Calculated properties

Formula  System  Method  Remark  d(C–H) at the transition state for the bond being cleaved [Å]  Absolute value of the transition-state imaginary frequency, frozen slab [cm^-1]  Transition-state net Bader charge of the adsorbate [e]  ZPE correction to Ea,fwd [eV]
reaction Ru(CH3)Cp(CO)2* → Ru(CH2)Cp(CO)2* + H* on Ru(0001) precovered with 10.1 H per nm²  cell cross-section 1.59 nm^2  rev-vdW-DF2  the search may have missed a lower arrangement of the layer  1.47  665  -0.87  -0.18
dissociation of adsorbed CH3CHCH2 into adsorbed CH3CHCH and H on Rh(100)  -  rev-vdW-DF2  -  1.56  855  -0.20  -0.16